{"formula": "Ga2AsSb", "sg": "P2_1, #4", "xc": "LDA", "average DOS within approximately ±0.4 eV of the Fermi level [states/eV per atom]": 0.388}
{"formula": "Ca2Mg3Ga", "sg": "R-3m", "case": "neutral Mg vacancy, 24-atom cell", "xc": "TM", "average DOS within approximately ±0.4 eV of the Fermi level [states/eV per atom]": 0.638}
{"formula": "HfGa7", "sg": "Fm-3m, #225", "xc": "WC", "average DOS within approximately ±0.4 eV of the Fermi level [states/eV per atom]": 0.465}
{"formula": "TiAu2", "sg": "I4/mmm, #139", "xc": "mBEEF", "average DOS within approximately ±0.4 eV of the Fermi level [states/eV per atom]": 0.516, "spin polarisation near the Fermi level [%]": 45.31, "largest on-site spin moment [μ_B]": 0.445}
{"formula": "Rh4Cu5", "sg": "I4/mmm", "xc": "HSE03", "average DOS within approximately ±0.4 eV of the Fermi level [states/eV per atom]": 0.769}
{"formula": "Mg3IrZn8", "sg": "P3m1, #156", "case": "neutral Zn_Mg (next to 3 Ir, 1 Mg and 12 Zn), 36-atom host supercell", "xc": "LDA", "average DOS within approximately ±0.4 eV of the Fermi level [states/eV per atom]": 0.256}
{"formula": "TiCu2Al", "sg": "Fm-3m", "case": "In substituting for Al, 1 in 8", "xc": "r²SCAN", "average DOS within approximately ±0.4 eV of the Fermi level [states/eV per atom]": 0.426}
{"formula": "SrScSb", "sg": "P4/nmm, #129", "xc": "r²SCAN", "average DOS within approximately ±0.4 eV of the Fermi level [states/eV per atom]": 0.957}
{"formula": "HfNb17C15", "sg": "Cm", "xc": "r2SCAN+rVV10+SOC", "average DOS within approximately ±0.4 eV of the Fermi level [states/eV per atom]": 0.321}
{"formula": "NiCuAl2", "sg": "Fm-3m, #225", "case": "Fe_Al, 1-in-16 replacement", "xc": "HSE", "average DOS within approximately ±0.4 eV of the Fermi level [states/eV per atom]": 0.215, "spin polarisation near the Fermi level [%]": -8.80, "total spin moment per cell [μ_B]": 3.72, "largest on-site spin moment [μ_B]": 3.337}
{"formula": "orthorhombic MnAl6", "case": "Ni_Mn, 1-in-4 replacement", "xc": "GGA-PBEsol", "remark": "doubtful: the average over energy may be far from the value at the Fermi level itself, and can even change the other way", "average DOS within approximately ±0.4 eV of the Fermi level [states/eV per atom]": 0.330}
{"formula": "Co2AuSi4", "sg": "R-3m", "case": "Ge substituting for Si (10-fold site), 1 in 16", "xc": "HSE", "average DOS within approximately ±0.4 eV of the Fermi level [states/eV per atom]": 0.305}
{"formula": "Mo5Cr3N8", "sg": "Pmm2, #25", "xc": "r²SCAN", "average DOS within approximately ±0.4 eV of the Fermi level [states/eV per atom]": 0.537}
{"formula": "RhIn6", "sg": "P4/mmm", "case": "Zn substituting for In (site 1 of 3), 4.17% Zn", "xc": "GGA-PBEsol", "average DOS within approximately ±0.4 eV of the Fermi level [states/eV per atom]": 0.434}
{"formula": "Ir2Ni2Cu2AlGa5", "sg": "I4mm, #107", "xc": "GGA-PBEsol", "average DOS within approximately ±0.4 eV of the Fermi level [states/eV per atom]": 0.316, "energy of mixing ΔE_mix (reference states: IrNiCuAl3 and IrNiCuGa3, both in space group P4mm) [meV per atom]": 18.71}
{"formula": "C54 TiSi2", "sg": "Fddd", "case": "Mg substituting for Ti, 6.25% Mg", "xc": "HSE03", "average DOS within approximately ±0.4 eV of the Fermi level [states/eV per atom]": 0.280}
{"formula": "ZrTa3Nb4", "sg": "P4/mmm, #123", "case": "Hf_Zr, 1-in-4 replacement", "xc": "r2SCAN+SOC", "average DOS within approximately ±0.4 eV of the Fermi level [states/eV per atom]": 1.433}
{"formula": "V3PdCu", "sg": "I4mm, #107", "xc": "HSE", "average DOS within approximately ±0.4 eV of the Fermi level [states/eV per atom]": 0.607}
{"formula": "Ta3W3Mo", "sg": "Cm, #8", "case": "neutral V_Ta (site 1 of 3), 28-atom host supercell", "xc": "HSE12s", "average DOS within approximately ±0.4 eV of the Fermi level [states/eV per atom]": 0.576}
{"formula": "Pt4NiAu", "sg": "P4/mmm, #123", "xc": "LDA", "average DOS within approximately ±0.4 eV of the Fermi level [states/eV per atom]": 1.322, "spin polarisation near the Fermi level [%]": -10.81, "largest on-site spin moment [μ_B]": 0.526}
{"formula": "CaPd6As4", "sg": "P-6m2, #187", "case": "Si_As (9-fold site), 1-in-12 replacement", "xc": "HSE", "average DOS within approximately ±0.4 eV of the Fermi level [states/eV per atom]": 0.397}
{"formula": "Ti3InS6", "sg": "P-3m1, #164", "case": "O_S (site 1 of 3), 1-in-24 replacement", "xc": "LDA", "average DOS within approximately ±0.4 eV of the Fermi level [states/eV per atom]": 0.399}
{"formula": "RhBiS2", "sg": "R-3m, #166", "case": "O_S, 1-in-14 replacement", "xc": "HSE", "average DOS within approximately ±0.4 eV of the Fermi level [states/eV per atom]": 0.124}
{"formula": "Pd3AuTe8", "sg": "C2/m", "case": "neutral Pd vacancy (site 2 of 2), 36-atom cell", "xc": "HSE", "average DOS within approximately ±0.4 eV of the Fermi level [states/eV per atom]": 0.427}
{"formula": "Ta4NiAl", "sg": "P4/mcc, #124", "case": "neutral He_i, 24-atom host supercell", "xc": "r²SCAN", "average DOS within approximately ±0.4 eV of the Fermi level [states/eV per atom]": 0.652}
{"formula": "ScZrP2", "sg": "P4/mmm, #123", "xc": "GGA-PBEsol", "average DOS within approximately ±0.4 eV of the Fermi level [states/eV per atom]": 0.330}
{"formula": "AgCu3In", "sg": "P-1, #2", "xc": "r²SCAN", "average DOS within approximately ±0.4 eV of the Fermi level [states/eV per atom]": 0.290}
{"formula": "IrCo6Ni5", "sg": "Immm, #71", "xc": "GGA-PBEsol", "average DOS within approximately ±0.4 eV of the Fermi level [states/eV per atom]": 1.237, "spin polarisation near the Fermi level [%]": -49.07, "largest on-site spin moment [μ_B]": 1.698}
{"formula": "ZrPd4Zn5", "sg": "P4/mmm, #123", "case": "neutral V_Pd (next to 5 Pd, 8 Zn and 1 Zr), 40-atom host supercell", "xc": "GGA-PBEsol", "average DOS within approximately ±0.4 eV of the Fermi level [states/eV per atom]": 0.448}
{"formula": "B20 PtAl", "sg": "P213", "case": "Nb substituting for Pt, 1 in 16", "xc": "GGA-PBEsol", "average DOS within approximately ±0.4 eV of the Fermi level [states/eV per atom]": 0.329}
{"formula": "La2Pd4Al3Si", "sg": "P-4m2, #115", "xc": "GGA-PBEsol", "average DOS within approximately ±0.4 eV of the Fermi level [states/eV per atom]": 0.631}
{"formula": "Hf3Ta2Se10", "sg": "C2/m, #12", "xc": "BEEF-vdW", "average DOS within approximately ±0.4 eV of the Fermi level [states/eV per atom]": 0.311}